Calculated properties

* CuSn<sub>2</sub>Sb<sub>3</sub> [No. 8], biaxially strained by -1% in the (001) plane: r2SCAN DOS within ~0.4 eV of E<sub>F</sub> 0.200 states/eV per atom, energy relative to the unstrained structure 2.245 meV atom⁻¹, average in-plane stress (σ<sub>xx</sub> + σ<sub>yy</sub>)/2 (tensile > 0) -1.062 GPa
* Ni<sub>3</sub>PdPt<sub>4</sub>Pb<sub>4</sub> [No. 8]: PBEsol (remark: doubtful: it relaxed to a cell whose proportions differ from the given one's by over 8%) DOS within ~0.4 eV of E<sub>F</sub> 0.739 states/eV per atom
* NbMo3S8 [Imm2]: optB88-vdW DOS within ~0.4 eV of E<sub>F</sub> 0.293 states/eV per atom
* ZrTaSn<sub>2</sub>S<sub>8</sub> [No. 10], ε<sub>biax</sub> = +2.4% in the (100) plane, all other strains zero: rev-vdW-DF2 DOS within ~0.4 eV of E<sub>F</sub> 0.241 states/eV per atom, energy relative to the unstrained structure 7.936 meV atom⁻¹, average in-plane stress (σ<sub>xx</sub> + σ<sub>yy</sub>)/2 (tensile > 0) 2.350 GPa
* In<sub>2</sub>Ru [No. 123]: PBEsol DOS within ~0.4 eV of E<sub>F</sub> 0.479 states/eV per atom
* NbIrSi [No. 62]: r²SCAN+SOC DOS within ~0.4 eV of E<sub>F</sub> 0.343 states/eV per atom
* Cu<sub>9</sub>Se<sub>8</sub> [No. 225]: HSE06 DOS within ~0.4 eV of E<sub>F</sub> 0.620 states/eV per atom
* Sc<sub>8</sub>In<sub>2</sub>AlGa [No. 44]: r²SCAN+SOC DOS within ~0.4 eV of E<sub>F</sub> 1.069 states/eV per atom
* CuSn<sub>2</sub>O<sub>3</sub> [No. 99], -0.75% [110] uniaxial strain: OFR2 DOS within ~0.4 eV of E<sub>F</sub> 0.253 states/eV per atom
* Ta7Li6 [R-3m]: N12 DOS within ~0.4 eV of E<sub>F</sub> 0.800 states/eV per atom
* HfNiPb [Pnma]: r2SCAN DOS within ~0.4 eV of E<sub>F</sub> 0.520 states/eV per atom
* Pb<sub>4</sub>SO<sub>7</sub> [No. 146]: BEEF-vdW DOS within ~0.4 eV of E<sub>F</sub> 0.485 states/eV per atom
* IrPdNi4Ge4Si2 [I4mm, #107], +0.8% biaxial strain in the (100) plane: PBEsol DOS within ~0.4 eV of E<sub>F</sub> 0.485 states/eV per atom, energy relative to the unstrained structure 1.411 meV atom⁻¹, average in-plane stress (σ<sub>xx</sub> + σ<sub>yy</sub>)/2 (tensile > 0) 2.062 GPa
* In<sub>6</sub>PBi<sub>2</sub>Sb<sub>3</sub> [No. 8], +3% [001] uniaxial strain: PBEsol DOS within ~0.4 eV of E<sub>F</sub> 0.104 states/eV per atom, energy relative to the unstrained structure 4.255 meV atom⁻¹, uniaxial stress (tension positive) 1.410 GPa
* In<sub>5</sub>AlN<sub>3</sub>As<sub>3</sub> [No. 156]: MS-B86bl DOS within ~0.4 eV of E<sub>F</sub> 0.088 states/eV per atom
* TiAl2 [I41/amd]: LAK DOS within ~0.4 eV of E<sub>F</sub> 0.397 states/eV per atom
* MgCr<sub>5</sub>Se<sub>8</sub> [No. 216]: r2SCAN DOS within ~0.4 eV of E<sub>F</sub> 0.275 states/eV per atom, degree of spin polarisation around E<sub>F</sub> 99.87 %, maximum atom-resolved spin moment 3.751 μB
* In<sub>2</sub>SbTe<sub>3</sub> [No. 164]: vdW-DF2 DOS within ~0.4 eV of E<sub>F</sub> 0.298 states/eV per atom
* Mg<sub>4</sub>NiRhRu<sub>2</sub>Sb<sub>4</sub> [No. 23]: r2SCAN DOS within ~0.4 eV of E<sub>F</sub> 0.501 states/eV per atom
* BaAg<sub>2</sub>CuF<sub>8</sub> [No. 82]: r2SCAN DOS within ~0.4 eV of E<sub>F</sub> 0.250 states/eV per atom, degree of spin polarisation around E<sub>F</sub> 11.97 %, maximum atom-resolved spin moment 0.714 μB
* SrCaMgAl<sub>7</sub> [No. 115]: PBEsol DOS within ~0.4 eV of E<sub>F</sub> 0.287 states/eV per atom
* CoNiPt<sub>2</sub> [No. 47], ordered, space group Pmmm, 50% unlike pairs: WC DOS within ~0.4 eV of E<sub>F</sub> 1.286 states/eV per atom, degree of spin polarisation around E<sub>F</sub> -36.55 %, maximum atom-resolved spin moment 1.917 μB
* Cu<sub>2</sub>Ge [No. 62]: TM DOS within ~0.4 eV of E<sub>F</sub> 0.309 states/eV per atom
* Lu<sub>5</sub>HfN<sub>6</sub> [No. 12]: MS-B86bl DOS within ~0.4 eV of E<sub>F</sub> 0.111 states/eV per atom
* orthorhombic CaVO3 [Pnma]: r2SCAN DOS within ~0.4 eV of E<sub>F</sub> 0.399 states/eV per atom
* NbMoSeTe3 [P-6m2], -1.5% uniaxial strain along [1-100]: LAK DOS within ~0.4 eV of E<sub>F</sub> 0.542 states/eV per atom
* ZrSn<sub>3</sub>S<sub>5</sub>Te<sub>3</sub> [No. 156], pressurized to 0.5 GPa: rev-vdW-DF2 DOS within ~0.4 eV of E<sub>F</sub> 0.331 states/eV per atom
* CoAuCuBi3 [P-3m1], at 1.5 GPa: LDA DOS within ~0.4 eV of E<sub>F</sub> 0.700 states/eV per atom
* In<sub>2</sub>SnGeGa<sub>2</sub>S<sub>6</sub> [No. 38]: PBEsol DOS within ~0.4 eV of E<sub>F</sub> 0.358 states/eV per atom
* Ag<sub>3</sub>Rh<sub>3</sub>Cu<sub>6</sub>Al<sub>4</sub> [No. 8]: r2SCAN DOS within ~0.4 eV of E<sub>F</sub> 0.291 states/eV per atom, modulus of rigidity (Hill average) 50.59 GPa, modulus of elasticity (Hill average) 136.5 GPa, ν<sub>VRH</sub> 0.349, polycrystalline longitudinal elastic wave velocity v<sub>l</sub> 5.059 km/s, isotropic aggregate V<sub>S</sub> 2.436 km/s
* C3Te2 [Cmce], at 2 GPa: vdW-DF DOS within ~0.4 eV of E<sub>F</sub> 0.229 states/eV per atom
* MnRh<sub>5</sub>Ga<sub>6</sub> [No. 71], lattice fixed to that of MnCo<sub>5</sub>Ga<sub>6</sub>: PBEsol DOS within ~0.4 eV of E<sub>F</sub> 0.316 states/eV per atom